DFT results

At the GGA-PBE level, Pd4Si3Ge (R3) shows an energy of mixing from PdSi and PdGe in the P213 structure of 6.382 meV/atom.